Simulation summary

Calculations on an arsenic-on-sulfur substitution (AsS) (site 1 of 4) in hexagonal ZnIn2S4 in P-3m1 (1 out of 24) with r2SCAN+D3(BJ) yield a lattice parameter a of 3.886 Å, a c of 24.65 Å, an average nearest-neighbor distance at the 3-coordinate dopant site of 2.597 Å and an atomic volume change ΔΩ/Ω_0 of -0.292 %.

Calculations on IrPTe in P213 with SG4 yield a computed lowest direct band-gap energy E_dir of 1.540 eV.